Simulation summary

single layer Pb<sub>2</sub>SSe of SnS type (upper: Pb and S, lower: Pb and Se), high-symmetry nonpolar form, relaxed lattice
functional: r2SCAN+rVV10
remark: not checked against measurements
E − E<sub>polar</sub>: 2.35 meV per 4-atom cell

fully passivated Si(100)-2×1 with one NH<sub>2</sub> on each dimer atom along one side of the row and one H on each along the other, gain peak (mostly the symmetric N-H stretch of NH2 bonded to Si) in the infrared difference spectrum (after less before, reacting groups only, field normal to the surface, 20 cm-1 line width) of the step N-H* + HfCl4 → N-HfCl3* + HCl, 1.2 nm² per periodic cell
functional: r2SCAN+rVV10
remark: not checked against measurements; the product may have lower forms
IR intensity gained per cell (single-line equivalent at equal height): 2.4 km/mol

zinc-blende GaAs (space group F-43m), As on Ga's site next to a vacancy of Ga, net spin 2 μB at charge +1 and 1 μB at charge 0
functional: DFT-HSE06
remark: the same atoms are lower as another defect; the spin is unsure; the carrier changes its orbital on the way; from an extrapolated curve; such barriers missed their lab check, and real ones can be far lower
Marcus barrier for electron capture in charge state +1: 2.10 eV
ΔE<sub>b</sub> for hole capture, q = 0 (classical, from potential energy curves along the configuration coordinate): 0.00 eV
nonradiative hole capture barrier in the Marcus approximation, charge state 0 before capture: 0.00 eV

barium zirconium oxide (BaZrO<sub>3</sub>) (space group Pm-3m), (110) slab, ideal cubic perovskite, 17.8 Å stepped slab in a 5.95 Å by 8.41 Å cell, the Ba atom sitting 0.97 Å below the topmost atom
functional: DFT-r2SCAN
net Bader charge: 1.57 e
closest Ba-O contact: 2.612 Å